Zr2TaIr3 (Immm)
functional: r2SCAN
average Bader charge of Zr: 1.77 e
average Bader charge of Ta: 1.63 e
average Bader charge of Ir: -1.72 e

Tl2WF6 (P21/c)
functional: r2SCAN+U shifted to the HSE06 gap
theoretical offset of the absorption onset above the band gap: 1.13 eV
direct optical absorption onset E_onset at 10 μm⁻¹: 5.46 eV
589 nm absorption coefficient due to k-conserving transitions: 0.00 per μm
limiting efficiency of a 0.5-micrometre-thick solar cell based on the direct absorption spectrum: 2.3 %

Ag3IrBr7 (Cm)
functional: r2SCAN+rVV10
maximum ρλ over the transport axes: 601 ×10⁻¹⁶ Ω m²
degree of spin polarization of the current: -33 %

C24H28F10N2O6 (P-1)
functional: r2SCAN+rVV10
electron DOS mass m_de: 2.4 m_e
effective DOS N_c (T = 300 K): 9.2e+19 per cm³
energy separation to the next conduction band: 0.45 eV
effective mass of holes: 20 m_e
valence-band density-of-states effective mass: 14 m_e
valence band effective density of states N_v at 300 K: 1.2e+21 per cm³

Na2ZrPoO6 (R-3)
functional: r2SCAN shifted to the HSE06 gap
direct optical absorption onset E_onset at 1 μm⁻¹: 2.95 eV
theoretical offset of the absorption onset above the band gap: 0.30 eV
direct optical absorption onset E_onset at 10 μm⁻¹: 3.41 eV
589 nm absorption coefficient due to k-conserving transitions: 0.00 per μm
limiting efficiency of a 0.5-micrometre-thick solar cell based on the direct absorption spectrum: 4.7 %

NaAcF4 (P4/mmm)
functional: r2SCAN
first-neighbor distance r(Ac–F): 2.50 angstrom
first-neighbor distance r(Na–F): 2.52 angstrom

Y2PuN3 (C2/m)
functional: r2SCAN
first-neighbor distance r(Pu–N): 2.44 angstrom
first-neighbor distance r(Y–N): 2.44 angstrom

LiCrHfSe4 (P2/m)
functional: r2SCAN
average spin moment per Cr atom including induced moments: 3 Bohr magnetons